At the RPBE at r²SCAN's lattice level, F_O in HZO [Pc] (polar orthorhombic phase, Hf and Zr in alternate (001) planes, charge -1, at a 3-fold site of O, C1 symmetry, atom: the defect's F, with 2 Zr, 1 Hf and 4 O as neighbours) shows a largest wavenumber from the one-atom partial Hessian (rest of the lattice frozen) of 443 cm^-1. According to r2SCAN meta-GGA, the Si_Al-Si_Al complex in wurtzite aluminum nitride (charge 0, C1 but nearly Cs symmetry, atom: the defect's Si with the shorter distance to its nearest N, with 4 N as neighbours) has a largest wavenumber from the one-atom partial Hessian (rest of the lattice frozen) of 599 cm^-1, a single-atom vibrational frequency along the axis of intermediate stiffness with all other atoms frozen of 534 cm^-1 and an Einstein-oscillator wavenumber ν̃_E for one atom vibrating along its axis of smallest force constant in an otherwise rigid lattice of 520 cm^-1. At the RPBE level, the N_B-Be_B complex in h-boron nitride [P63/mmc] (at the measured lattice, charge +1, Cs symmetry, atom: the defect's N, with 3 N as neighbours) shows a largest wavenumber from the one-atom partial Hessian (rest of the lattice frozen) of 1160 cm^-1.